First-principles data

compound; system; theory; remark; result
a Si dangling bond (backed by two Si and one Ge) near the interface of nitrided SiO2 on Si0.75Ge0.25(110) strained to Si; 0.6 Å into the Si0.75Ge0.25 from interface 1, total charge 0, reaction: Si• + H2 → Si-H + H; RPBE; "one path at one site in one model; the released atom ends up bonded, not free; the same calculation in HSE06 missed its lab check"; "activation energy of the forward reaction 1.00 eV; reverse barrier 0.72 eV; ΔE = E_final − E_initial 0.29 eV"
Si dangling bond with mixed back-bonding (two C, one N) near nitrided-SiO2-covered 4H-SiC(11-20); 0.6 Å into the 4H-SiC from interface 1, total charge 0, reaction: Si-H → H in one of that atom's back bonds; HISS; "one path at one site in one model; the bonds that change differ from those named; the same calculation in HSE06 missed its lab check"; "activation energy of the forward reaction 3.49 eV; reverse barrier 0.69 eV; ΔE = E_final − E_initial 2.80 eV"
O_3≡Si• defect near the SiO2/Si(001) interface (model 2); 2.6 Å into the amorphous SiO2 from interface 1, total charge +1, reaction: Si-H + H on an anion → bare Si + H2; DFT (r2SCAN); "one path at one site in one model; the reactants have a lower arrangement; the same calculation in HSE06 missed its lab check"; "activation energy of the forward reaction 0.95 eV; ΔE = E_final − E_initial 0.72 eV"
oxygen vacancy near the a-SiO2/a-InGaZnO4 interface; 2.2 Å into the amorphous InGaZnO4 from interface 2, total charge +2, reaction: H in the O vacancy + H on a nearby anion → the vacancy + H2; HISS; "one path at one site in one model; the reactants have a lower arrangement; not checked against measurements"; "activation energy of the forward reaction 1.23 eV; ΔE = E_final − E_initial 1.08 eV"
O vacancy near the interface of HfO2/SiO2 on the (001) surface of Si; 0.1 Å into the amorphous HfO2 from interface 2, the first interface of SiO2 with HfO2, total charge 0, reaction: the O vacancy + H2 → 2 H on its cations; DFT (r2SCAN); "one path at one site in one model; not checked against measurements"; "activation energy of the forward reaction 0.16 eV; reverse barrier 1.88 eV; ΔE = E_final − E_initial -1.72 eV"
O vacancy close to the o-HfO2(100)/a-SiO2 heterointerface; 0.7 Å into the orthorhombic HfO2 from interface 1, total charge 0, reaction: among the atoms of the O vacancy + H2, a step that breaks O-Si and forms Hf-O and Hf-H; DFT (r2SCAN); "one path at one site in one model; a more direct path may be much lower; the start was held apart, and is no minimum; a doubtful saddle; no saddle lies above both ends; not checked against measurements"; activation energy of the forward reaction 0.00 eV
Si4O5N2 on Si(001); Si dangling bond (backed by three Si, a model of the Pb1 centre) near the interface, 1.0 Å into the Si from interface 2, total charge 0, reaction: among the atoms of Si-F + H2O, a step that breaks Si-F and Si-O and forms Si-O and Si-F; r²SCAN+rVV10; "one path at one site in one model; a more direct path may be much lower; not checked against measurements"; "activation energy of the forward reaction 2.46 eV; reverse barrier 1.66 eV"
near-interface Ge dangling bond (back bonds: 2 Ge, 1 O) in GeO2 on Ge(001); 0.9 Å into the Ge from interface 1, total charge 0, reaction: Ge-H → bare Ge + H in a nearby bond; hybrid DFT (HSE06); "one path at one site in one model; not checked against measurements"; "activation energy of the forward reaction 1.98 eV; reverse barrier 0.65 eV; ΔE = E_final − E_initial 1.33 eV"
As dangling bond with mixed Al/Ga/In back bonds (one of each) near the As-terminated In0.5Ga0.5As(001)/Al2O3 interface; 1.1 Å into the In0.5Ga0.5As from interface 1, the upper As-terminated (001) face of In0.5Ga0.5As against Al2O3, total charge 0, reaction: among the atoms of As• + H2O, a step that breaks O-H and forms As-H; LC-ωPBE; "one path at one site in one model; a more direct path may be much lower; may include a change elsewhere in the stack; not checked against measurements"; activation energy of the forward reaction 0.39 eV
regular O atom near the interface of amorphous Al2O3 on ZnO(11-20); 1.3 Å into the amorphous Al2O3 from interface 2, total charge +1, reaction: O-H → H on another O, sought towards the channel's middle; hybrid DFT (HSE06); "one path at one site in one model; the reactants have a lower arrangement; not checked against measurements"; "activation energy of the forward reaction 0.05 eV; ΔE = E_final − E_initial -0.49 eV"
Si dangling bond back-bonded to one Ge, one O and one Si near the interface of HfO2/SiO2 on Si0.75Ge0.25(001) pseudomorphically strained to Si; 0.6 Å into the Si0.75Ge0.25 from interface 1, the upper (001) face of Si0.75Ge0.25 against SiO2, total charge +1, reaction: Si-H + H on an anion → bare Si + H2; HISS; "one path at one site in one model; the reactants have a lower arrangement; the same calculation in HSE06 missed its lab check"; "activation energy of the forward reaction 0.32 eV; ΔE = E_final − E_initial 0.07 eV"
oxygen vacancy near the a-Al2O3/a-InGaZnO4 interface; 1.4 Å into the amorphous Al2O3 from interface 2, total charge +2, reaction: H in the O vacancy + H on a nearby anion → the vacancy + H2; HISS; "one path at one site in one model; the start differs between HSE06 and r2SCAN; not checked against measurements"; activation energy of the forward reaction 1.48 eV